Calculated properties

- Ti5Pd (Cmmm): PET-OMAD-S (machine-learned potential) shear modulus (Hill average) 22.29 GPa, Young's modulus (Hill average) 62.81 GPa, Poisson's ratio (Hill average) 0.409, longitudinal speed of sound in a polycrystal 4.910 km/s, transverse speed of sound in a polycrystal 1.928 km/s, elastic Debye temperature 258.4 K
- CsRbCa2Sb2 (P4mm): PBEsol shear modulus (Hill average) 9.44 GPa, Young's modulus (Hill average) 24.29 GPa, elastic constant C11 38.45 GPa, elastic constant C12 5.67 GPa, elastic constant C13 13.25 GPa
- RbCsCaH4 (I4mm, No. 107): PET-MAD-S 1.6 (machine-learned potential) shear modulus (Hill average) 13.98 GPa, Young's modulus (Hill average) 32.95 GPa, elastic constant C11 42.12 GPa, elastic constant C12 6.03 GPa, elastic constant C13 6.23 GPa, elastic constant C33 33.26 GPa
- ScIr2AgB2 (Cmmm, No. 65): PET-OMat-S (machine-learned potential) shear modulus (Hill average) 75.16 GPa, Young's modulus (Hill average) 197.5 GPa, Poisson's ratio (Hill average) 0.314, longitudinal speed of sound in a polycrystal 4.975 km/s, transverse speed of sound in a polycrystal 2.590 km/s, elastic Debye temperature 359.7 K
- AlRhF6 (R-3, No. 148): PBEsol shear modulus (Hill average) 47.43 GPa, Young's modulus (Hill average) 108.4 GPa, highest zone-centre vibration of the computed cell 649.5 cm⁻¹, energy of mixing from RhF3 and AlF3 in the R-3c structure 54.18 meV/atom, Poisson's ratio (Hill average) 0.143, longitudinal speed of sound in a polycrystal 5.016 km/s
- CdHg2Zn3Se6 (P3m1, No. 156): PET-MAD-S 1.6+D3(BJ) (machine-learned potential) shear modulus (Hill average) 19.82 GPa, Young's modulus (Hill average) 53.07 GPa, elastic constant C11 82.28 GPa, elastic constant C12 38.66 GPa, elastic constant C13 37.33 GPa, elastic constant C33 106.1 GPa
- CaMgPCl (R-3m, No. 166): PET-OMAD-S+D3(BJ) (machine-learned potential) shear modulus (Hill average) 24.66 GPa, Young's modulus (Hill average) 61.41 GPa, elastic constant C11 95.11 GPa, elastic constant C12 38.86 GPa, elastic constant C13 26.86 GPa, elastic constant C33 36.39 GPa
- MgGeN2 (magnesium germanium nitride) (P3m1, No. 156): LDA shear modulus (Hill average) 75.73 GPa, Young's modulus (Hill average) 194.1 GPa, elastic constant C11 269.2 GPa, elastic constant C12 104.1 GPa, elastic constant C13 73.13 GPa
- Mg5S4Se (R3m, No. 160): SevenNet-l3i5 (machine-learned potential) shear modulus (Hill average) 18.53 GPa, Young's modulus (Hill average) 49.88 GPa, elastic constant C11 83.87 GPa, elastic constant C12 41.75 GPa, elastic constant C13 36.08 GPa, elastic constant C33 90.87 GPa
- Sr2AlNbO6 (Fm-3m): PBEsol shear modulus (Hill average) 112.6 GPa, Young's modulus (Hill average) 279.6 GPa, elastic constant C11 318.4 GPa, elastic constant C12 111.5 GPa, elastic constant C44 119.2 GPa, Poisson's ratio (Hill average) 0.242
- Au2Ag2In3Sn5 (Fmm2): PET-MAD-S 1.6 (machine-learned potential) shear modulus (Hill average) 8.86 GPa, Young's modulus (Hill average) 25.34 GPa, highest zone-centre vibration of the computed cell 142.2 cm⁻¹, energy of mixing from AuAgIn4 and AuAgSn4 in the P4/mmm structure -6.658 meV/atom, Poisson's ratio (Hill average) 0.430, longitudinal speed of sound in a polycrystal 2.902 km/s
- Tl2SBr5Cl (I4mm, No. 107): LC-ωPBE shear modulus (Hill average) 8.37 GPa, Young's modulus (Hill average) 21.06 GPa, highest zone-centre vibration of the computed cell 304.8 cm⁻¹, Poisson's ratio (Hill average) 0.259, longitudinal speed of sound in a polycrystal 2.177 km/s, transverse speed of sound in a polycrystal 1.243 km/s
- Al5B2P2As5 (R3m, No. 160): PET-MAD-S 1.6 (machine-learned potential) shear modulus (Hill average) 51.98 GPa, Young's modulus (Hill average) 128.8 GPa, elastic constant C11 150.2 GPa, elastic constant C12 47.15 GPa, elastic constant C13 38.25 GPa, elastic constant C33 196.2 GPa
- TaRhNiAu (I-4m2, No. 119): MACE-MPA-0 (machine-learned potential) shear modulus (Hill average) 98.51 GPa, Young's modulus (Hill average) 261.5 GPa, elastic constant C11 317.0 GPa, elastic constant C12 222.4 GPa, elastic constant C13 204.5 GPa, elastic constant C33 373.5 GPa
- Ra2Be4AsP3 (Amm2, No. 38): PET-MAD-S 1.6 (machine-learned potential) shear modulus (Hill average) 38.80 GPa, Young's modulus (Hill average) 95.64 GPa, highest zone-centre vibration of the computed cell 542.4 cm⁻¹, energy of mixing from RaBe2P2 and RaBe2As2 in the I4/mmm structure -1.416 meV/atom, Poisson's ratio (Hill average) 0.232, longitudinal speed of sound in a polycrystal 4.480 km/s
- VZn3Ga3 (R-3m, No. 166): PET-MAD-S 1.6 (machine-learned potential) shear modulus (Hill average) 52.00 GPa, Young's modulus (Hill average) 131.4 GPa, elastic constant C11 180.2 GPa, elastic constant C12 60.85 GPa, elastic constant C13 49.01 GPa, elastic constant C33 158.0 GPa